1. orthorhombic Ba3 F10 Zr1 (#63): r2SCAN formation energy -4.21 eV per atom
2. cubic C1 Pb1 Ti3 (#221): LDA formation energy -0.52 eV per atom
3. orthorhombic In3 Sc7 (#71): r2SCAN bulk modulus 69 GPa
4. hexagonal B1 N1 (#194): r2SCAN electronic permittivity by r2SCAN 3.64; vs experiment: electronic permittivity = 4.95 (hexagonal, in the basal plane, 300 K)
5. cubic Ba2 Bi1 O6 Y1 (#225): HSE06+D3 formation energy -2.61 eV per atom
6. orthorhombic Co1 O6 Y3 (#36): r2SCAN, for one domain at 0 K size of the longitudinal piezoelectric coefficient d along c 0.6 pC/N
7. Tb2SbO2 (I4/mmm): r2SCAN formation energy -3.00 eV per atom
8. tetragonal Ir2 Si2 Y1 (#139): r2SCAN magnetic moment 0.00 μB per atom